Within DFT-r2SCAN, KAlS₂ in C2/c, no. 15 is found to have a cell length a of 7.818 angstrom, a b lattice parameter of 10.82 angstrom, a unit cell dimension c of 5.804 angstrom, a theoretical density of 2.014 g/cm3, a mean nearest-neighbour distance of 2.500 angstrom and a ∠(a, c) of the conventional cell of 119.1 deg.

W₂TiSiC₄ in P3m1, no. 156 (-1% biaxial strain in the (0001) plane) was studied in DFT-HSE06 (remark: without LO-TO splitting), where its ω_max(Γ) equals 788 cm^-1.

CuAuZnGeSe₄ in I4̄, no. 82 was studied in BEEF-vdW, where its E_f equals -0.3 eV per atom.

Within AM05, Rb2HfCl6 in R-3 is found to have a direction-averaged optical dielectric constant of 2.894, a long-wavelength index of refraction (isotropic average) of 1.701 and a birefringence (ne − no) of 0.000.